DFT results

Within r2SCAN, the Pd–H complex (Pd_Si–H_i) in Si (Cs-symmetric defect, net charge +1) is found to have a bond length H-Si (at the defect, 64-site cell, one k-point) of 1.608 Å and a net spin moment of 0 μB. The vacancy–H complex (V_O–H_i) in sinoite (Si2N2O) (C1 geometry, q = -1) was studied in r2SCAN, where its bond length H-Si (at the defect) equals 1.549 Å and its net spin moment equals 0 μB. Within PBEsol at r2SCAN's lattice, the O–H complex (O_C–H_i) in 4H-SiC (P6_3mc, #186) (4H polytype, +1 charge state, C1 symmetry) (remark: the structure may be metastable in r2SCAN) is found to have a bond length H-Si (the shortest at the defect) of 1.529 Å and a mean distance from O to 2 Si neighbours (for the defect's O) of 1.775 Å.